Computed values

Crystal  System  Method  Remark  Elastic constant C44 [GPa]  Elastic constant C55 [GPa]  Elastic constant C66 [GPa]
polar orthorhombic (Pca21) ZrO<sub>2</sub> with Ce on 6.25% of the cation sites  (001) film with ε<sub>xx</sub> = ε<sub>yy</sub> = -1% in the film plane, one quasirandom Zr<sub>30</sub>Ce<sub>2</sub>O<sub>64</sub> supercell, monodomain, index 1 for the long axis, index 3 for the polarization direction relative to fluorite  r2SCAN  not checked against measurements  85  85  124
lanthanum- and germanium-doped Pca2_1 ZrO<sub>2</sub> with the two dopants on 6.25% and 3.12% of the cation sites respectively and 1.56% of the O sites vacant for charge compensation  σ = 0, Zr<sub>29</sub>La<sub>2</sub>GeO<sub>63</sub> SQS (one configuration), monodomain, direction 1 = longest axis, direction 3 = +P defined from the fluorite structure  LDA  not checked against measurements  62  58  92
Hf<sub>0.5</sub>Zr<sub>0.5</sub>O<sub>2</sub> (polar orthorhombic Pca2₁) doped with Nd on 12.5% of the cation sublattice and charge-balanced by vacancies on 3.12% of O sites  σ = 0, Hf<sub>14</sub>Zr<sub>14</sub>Nd<sub>4</sub>O<sub>62</sub> SQS (one configuration), monodomain, direction 1 = longest axis, direction 3 = +P defined from the fluorite structure  r2SCAN+rVV10  not checked against measurements  75  60  97
ZrO<sub>2</sub> (polar orthorhombic Pca2₁) doped with La on 12.5% of the cation sublattice and charge-balanced by vacancies on 3.12% of O sites  (001) film with ε<sub>xx</sub> = ε<sub>yy</sub> = +2% in the film plane, one quasirandom Zr<sub>28</sub>La<sub>4</sub>O<sub>62</sub> supercell, monodomain, index 1 for the long axis, index 3 for the polarization direction relative to fluorite  r2SCAN+rVV10  not checked against measurements; the polar phase is strongly distorted  60  42  60
ZrO<sub>2</sub> (polar orthorhombic Pca2₁) doped with Y on 12.5% of the cation sublattice and charge-balanced by vacancies on 3.12% of O sites  σ = 0, Zr<sub>28</sub>Y<sub>4</sub>O<sub>62</sub> SQS (one configuration), monodomain, direction 1 = longest axis, direction 3 = +P defined from the fluorite structure  HSE06  not checked against measurements; a more distorted form of the stress-free polar phase is lower  73  64  97
cation–anion codoped Pca2₁ ZrO<sub>2</sub> (Al on 6.25% of cation sites, F on 3.12% of anion sites)  σ = 0, Zr<sub>30</sub>Al<sub>2</sub>O<sub>62</sub>F<sub>2</sub> SQS (one configuration), monodomain, direction 1 = longest axis, direction 3 = +P defined from the fluorite structure  r2SCAN+rVV10  not checked against measurements  73  66  107
Sr,Mo-codoped polar orthorhombic ZrO<sub>2</sub> (Pca2₁) with 3.12% Sr and 3.12% Mo on the cation sites  σ = 0, Zr<sub>30</sub>SrMoO<sub>64</sub> SQS (one configuration), monodomain, direction 1 = longest axis, direction 3 = +P defined from the fluorite structure  PBEsol  not checked against measurements  77  75  111
polar orthorhombic (Pca21) HfO2 with Gd on 6.25% of the cation sites and Nb on 6.25% of the cation sites  stress-free, one quasi-random Hf28Gd2Nb2O64 cell, single domain, axis 1 the long one and 3 along the polarization as counted from fluorite  PBEsol  not checked against measurements  87  87  126
Y,Ta-codoped polar orthorhombic Hf<sub>0.5</sub>Zr<sub>0.5</sub>O<sub>2</sub> (Pca2₁) with 6.25% Y and 6.25% Ta on the cation sites  σ = 0, Hf<sub>14</sub>Zr<sub>14</sub>Y<sub>2</sub>Ta<sub>2</sub>O<sub>64</sub> SQS (one configuration), monodomain, direction 1 = longest axis, direction 3 = +P defined from the fluorite structure  LDA  not checked against measurements  89  95  134
Hf<sub>0.5</sub>Zr<sub>0.5</sub>O<sub>2</sub> (polar orthorhombic Pca2₁) doped with Er on 6.25% of the cation sublattice and charge-balanced by vacancies on 1.56% of O sites  (111) film with ε<sub>xx</sub> = ε<sub>yy</sub> = -2% in the film plane, one quasirandom Hf<sub>15</sub>Zr<sub>15</sub>Er<sub>2</sub>O<sub>63</sub> supercell, monodomain, index 1 for the long axis, index 3 for the polarization direction relative to fluorite  LDA  not checked against measurements  86  90  128
cation–anion codoped Pca2₁ HfO<sub>2</sub> (Ta on 6.25% of cation sites, N on 3.12% of anion sites)  σ = 0, Hf<sub>30</sub>Ta<sub>2</sub>O<sub>62</sub>N<sub>2</sub> SQS (one configuration), monodomain, direction 1 = longest axis, direction 3 = +P defined from the fluorite structure  HSE06  not checked against measurements  99  91  134
polar orthorhombic (Pca21) ZrO<sub>2</sub> with Ce on 18.8% of the cation sites  σ = 0, Zr<sub>26</sub>Ce<sub>6</sub>O<sub>64</sub> SQS (one configuration), monodomain, direction 1 = longest axis, direction 3 = +P defined from the fluorite structure  HSE06  not checked against measurements  78  63  96
aluminum- and germanium-doped Pca2_1 HfO<sub>2</sub> with the two dopants on 12.5% and 6.25% of the cation sites respectively and 3.12% of the O sites vacant for charge compensation  σ = 0, Hf<sub>26</sub>Al<sub>4</sub>Ge<sub>2</sub>O<sub>62</sub> SQS (one configuration), monodomain, direction 1 = longest axis, direction 3 = +P defined from the fluorite structure  LDA  not checked against measurements; the polar phase is strongly distorted  68  48  77
polar orthorhombic (Pca21) ZrO2 with B on 6.25% of the cation sites and compensating vacancies on 1.56% of the O sites  stress-free, one quasi-random Zr30B2O63 cell, single domain, axis 1 the long one and 3 along the polarization as counted from fluorite  r2SCAN+rVV10  not checked against measurements  71  76  107
Hf<sub>0.5</sub>Zr<sub>0.5</sub>O<sub>2</sub> (polar orthorhombic Pca2₁) doped with La on 6.25% of the cation sublattice and charge-balanced by vacancies on 1.56% of O sites  (111) film with ε<sub>xx</sub> = ε<sub>yy</sub> = +2% in the film plane, one quasirandom Hf<sub>15</sub>Zr<sub>15</sub>La<sub>2</sub>O<sub>63</sub> supercell, monodomain, index 1 for the long axis, index 3 for the polarization direction relative to fluorite  LDA  not checked against measurements  77  67  99
polar orthorhombic HfO<sub>2</sub> (Pca2₁) with N on 3.12% of anion sites, charge-compensated by vacancies on 1.56% of O sites  single-domain (111)-oriented film, -2% biaxial strain, Hf<sub>32</sub>O<sub>61</sub>N<sub>2</sub> supercell, axis 1 along the long axis, axis 3 along the polarization referenced to fluorite  LDA  not checked against measurements  92  102  139